Calculated properties

monolayer NbOI2 in the NbOI2-type structure (at +4% biaxial strain, relaxed from a polar start) was studied in DFT (LDA) (remark: not checked against measurements), where its 2D stress along the metal–oxygen chain axis (tensile positive) equals 3.85 N/m and its σ_2D along the halogen-bridged axis (tensile > 0) equals 2.66 N/m.
Within DFT-HSE06, the (H_i–C_N) defect complex in beta-silicon nitride (space group P63/m, hexagonal) (on the N site with 3 Si neighbours at a mean 1.74 Å, net spin 1 μB at charge -1 and 0 μB at charge -2, in a metastable form at charge -1) (remark: one charge is never the lowest (negative U); the pair isn't bound at some charges) is found to have an offset ΔQ of the potential energy curve minima for charge states -1 and -2 of 1.56 amu^½ Å and a maximum ionic displacement between the -1 and -2 charge states of 0.99 angstrom.
the rupture of the Si–N linkage of Si(OH)3–NHSiH3 (a molecular model of silicon nitride) on reaction with the F⁻ ion in water (6 further explicit waters, etchant at 1 mol/L, associative path) was studied in ωB97M-V/C-PCM//B3LYP-D4 (remark: this method missed its lab check), where its ΔG_RC relative to isolated reactants (T = 25 °C) equals 0.5 kJ mol⁻¹, its Gibbs free energy of the first transition state (Si-F bond formation) relative to the separated reactants at 25 °C equals 31.7 kJ mol⁻¹, its free energy of intermediate 1 (adduct) at 25 °C with respect to the separated reactants equals 18.2 kJ mol⁻¹, its free energy of the hydrogen-transfer transition state TS2 with respect to the isolated reactants at 25 °C equals 47.2 kJ mol⁻¹, its ΔG of the second intermediate vs. separated reactants (adduct, 25 °C) equals 38.3 kJ mol⁻¹ and its Gibbs energy of the third reaction intermediate (adduct) minus the summed Gibbs energies of the individual reactants at 25 °C equals 32.5 kJ mol⁻¹.
Within LC-ωPBE-D3(BJ)/SMD//B3LYP-D4 with no outer waters and a literature proton hydration energy, the conversion of aqueous [Co(C3H3O4)(H2O)5]²⁺ to [Co(C3H2O4)(H2O)4]⁺ and H⁺ accompanied by loss of one H2O (ligand, in any protonation state: malonate) (remark: the same calculation in ωB97M-V/SMD missed its lab check; the method's mean absolute error on like measurements is 4.1 log units) is found to have a pKa value at 25 °C of -6.0.
Within rev-vdW-DF2, an ordered monolayer of the carboxylic acid C12H24O2 (R-COOH → RCOO* + ½ H2, R = undecyl) on bare RuAl(110) surface (3.99 molecules per nm², 1 per cell) (remark: this kind of calculation missed its lab check; r2SCAN+rVV10's magnetism here may be an artefact; such tilts were far too large) is found to have a θ_tilt of the chains (vs surface normal) of 44 degrees.
Within PBEsol ΔSCF on r2SCAN+rVV10 geometries, a surface In atom (bonded to 5 O; 1.4 Å below the adsorbate-free surface's top heavy atom) beside reacted HCl (split into Cl (on In) and H (on O)) on hydroxylated (111)-oriented slab of bixbyite In2O3 with 3.4 bridged OH groups per nm² (coverage 0.56 per nm²) (remark: its lab check passed, but had no case like this; other products may be lower) is found to have an In 3d5/2 BE shift from the substrate signal of 0.32 eV.
Interstitial Ag in Zn4SeS3 (space group P-43m) (an ordered alloy, in the growth that favours it most, with chemical potentials relative to the elements of 0 eV for Ag) was studied in r2SCAN with HSE06 band edges (remark: a lower state may be missing; not checked against measurements), where its E_f(q = +1, E_F = E_VBM) equals 0.49 eV, its E_f(q = -1, E_F = E_VBM) equals 6.22 eV and its defect formation energy with E_F halfway between the VBM and CBM equals 2.01 eV.
N atom transfer from adsorbed CHCHN to the Al-terminated NiAl(100) surface, leaving C2H2* was studied in r2SCAN+rVV10//rev-vdW-DF2 (remark: not checked against measurements), where its reaction energy relative to isolated adsorbed species, without coadsorbate interactions equals -0.17 eV.
Within G₀W₀@r2SCAN + r2SCAN relaxation energies, the point defect Ce_Al in YAl3N4 (space group Cm, monoclinic) (an ordered alloy, on the 2a site with 4 N neighbours at a mean 1.96 Å) (remark: less sure for a partly filled d or f shell; the host's gap may be too narrow; a doubtful quasiparticle; not converged with the cell's size; not checked against measurements) is found to have a donor level (+/0) above E_v of 1.78 eV.
Within DFT-r2SCAN, an additional C atom in a-TaC (in one cell, at the highest saddle of the easiest endless path, with nearby atoms C 1.46, Ta 2.01, Ta 2.04, Ta 2.11 Å away, without zero-point energy) (remark: not checked against measurements; the glass itself settled at a site, which makes this unsure; a cell of the glass isn't fully settled; the settled glass's own saddles weren't calculated, which makes the barrier unsure; a most stable site has a host atom moved to another place, and a lower one may have been missed; the chain of hops may not join up in DFT; exchange with the host's own atoms wasn't searched, and may be easier; for H in metallic glasses such barriers are mostly above the measured ones; a learned potential made the glass) is found to have an activation barrier for diffusion of 3.83 eV.
Within r2SCAN+rVV10, the band of the bend of SiH bonded to three Si (8 modes per cell) at the reacting site after the step Si-H* + Hf(NEtMe)4 → Si-Hf(NEtMe)3* + HNEtMe on Si(111), with one H on each top Si atom (1.2 nm² cell) (remark: not checked against measurements; the product may have lower forms) is found to have a per-cell infrared absorption intensity for light polarized normal to the surface of 0.1 km/mol.
Within r2SCAN on HSE06 geometries, C on Al's site next to Zr on Al's site in α-Al2O3 (space group R-3c) (charge +1, spin 1/2, about C3 symmetry, nucleus: O with 4 Al at 1.84 to 2.00 Å, 3.86 Å from the atom with the most spin, mean of 3 alike) (remark: this charge is never the stable one; in a test radical the isotropic part was over 25% off the all-electron value) is found to have a Fermi contact hyperfine coupling a_iso of ¹⁷O of -6.86 MHz and an anisotropic ¹⁷O hyperfine coupling constant b (A∥ = a + 2b) of -0.83 MHz.
the gas-phase ion-pair formation e⁻ + CoCp(CO)(NMe3) → CoCp(NMe3)⁻ (as loosely held pieces) + CO⁺ + e⁻ was studied in B2GP-PLYP-D3(BJ)//ωB97X-D3(BJ) (remark: not checked against measurements; a ground state's spin is unsure; spin-contaminated), where its thermodynamic threshold (T = 0 K) equals 15.21 eV.
a bilayer of GaSe-type GaInSe2 (Se-Ga-In-Se from the bottom) in AbbA BaaB stacking (sites lettered from the bottom, anions in capitals) was studied in rev-vdW-DF2 (remark: not checked against measurements), where its energy of the valence band top measured from the vacuum level above equals -5.969 eV and its conduction band edge with respect to the vacuum level above the slab equals -5.026 eV.
An ordered monolayer of the alkyne C12H5F17 (R-C≡CH → RCC* + ½ H2, R = 1H,1H,2H,2H-perfluorodecyl) on pristine (0001) facet of Co was studied in rev-vdW-DF2 (remark: not checked against measurements; a small difference, which magnifies errors), where its reaction energy per additional molecule as coverage goes from 2.72 to 3.17 nm⁻² (negative if favourable) equals -2.8 eV and its reaction energy per additional molecule as coverage goes from 3.17 to 3.81 nm⁻² (negative if favourable) equals -2.4 eV.
An O atom (bonded to 3 Ga at 1.83 to 1.92 Å) (the lower in coupling of 2 such) in amorphous Ga2O3 (defect-free, quenched sample 5) was studied in DFT-r2SCAN (remark: such values missed their lab check; a learned potential made the glass), where its ¹⁷O QCC (C_Q) equals 6.19 MHz and its η_Q equals 0.28.
Within DFT-r2SCAN, an In atom (bonded to 5 O; 3.73 Å from the defect) at an O vacancy (charge +2; the missing O was bonded to 3 In and 1 Zn; nearest metals Zn at 2.0 Å, In at 2.4 Å, In at 2.5 Å, In at 2.6 Å and In at 3.3 Å) in amorphous In-Zn mixed oxide with a molar In-to-Zn ratio of 2:1 (remark: not checked against measurements; a learned potential made the glass; without the cell's charged background, about 0.2 eV higher per unit of positive charge; with the core hole its sign may differ) is found to have an initial-state In 1s binding energy relative to the average for indium in the defect-free film of -0.25 eV and an In 1s BE shift (initial state only, same atom, defective minus pristine) of 0.12 eV.
Within DFT-r2SCAN, the point defect Re_i in divanadium nitride (space group P-31m, trigonal) is found to have a Bader charge on Re of -1.49 e, a Re site moment, m(Re) of 0 μB, a relaxation volume of 19.5 Å^3 and a d_min(Re-V) of 2.15 angstrom.
Within DFT-HSE06, S on N's site next to Si on Al's site in wurtzite AlN (space group P63mc) (charge +1, spin 1/2, about Cs symmetry, nucleus: N with 1 Si at 1.78 Å and 3 Al at 1.93 Å, 1.78 Å from the atom with the most spin) is found to have a PAW-sphere p spin population of the atom of 0.021 electrons.
the reaction Ru(PhEt)(chd)* → Ru(cyclo[C(CH2CH2)CHCHCHCHCH])(chd)* + H* on Ru(10-15) precovered with 5.9 O per nm² (1.69 nm² cell, PhEt: ethylbenzene, chd: 1,3-cyclohexadiene) was studied in harmonic transition-state theory on RPBE//rev-vdW-DF2 (remark: the layer rearranges into a higher form than its reference, and a lower one may exist; the search may have missed a lower arrangement of the layer; may be too fast, as any rise to the separated fragments isn't counted), where its log10 of the reactive uptake coefficient at 300 °C, excluding site blocking by the layer equals -15.0.
Within rev-vdW-DF2, an ordered monolayer of the thiol C8H18S (R-SH → RS* + ½ H2, R = octyl) on pristine (111) facet of Al (4.15 molecules per nm², 2 per cell) (remark: not checked against measurements; a thicker slab binds a little more weakly) is found to have a reaction energy per molecule relative to the uncoated surface and gas-phase molecules (negative = favorable) of -1.79 eV and an area-normalised energy of reaction between the uncoated substrate and the vapour (negative when exothermic) of -7.4 eV/nm².
Within harmonic transition-state theory on RPBE//rev-vdW-DF2, the reaction IrF3* → IrF2* + F* on Ir(100) (remark: further bonds break past the saddle) is found to have a log10 k_f(200 °C) in s⁻¹ of 10.0, a log10 k_f(300 °C) in s⁻¹ of 10.6, a log10 k_f(400 °C) in s⁻¹ of 11.1 and a log10 of the reverse reaction rate per site in s⁻¹ at unit coverages and 300 °C of 4.3.
WF6 on the Si-terminated tetragonal WSi2(112) surface at an initial I coverage of 4.8 atoms/nm² (1.24 nm² cell) was studied in optB88-vdW//rev-vdW-DF2 (remark: the same calculation in rev-vdW-DF2 missed its lab check on clean surfaces; it binds differently on the clean surface), where its change in adsorption energy relative to the clean surface (positive = weaker binding) equals 0.79 eV.
Within r2SCAN+rVV10, ZrN(100) + 4.8 S/nm² (adsorbed on the bare surface) (0.84 nm² cell) (remark: a rebuilt layer, which a real surface needn't reach) is found to have a mean Bader charge of added S bonded to 2 Zr of -1.05 e and a r(S-Zr), average bond length for added S atoms bonded to 2 Zr of 2.505 angstrom.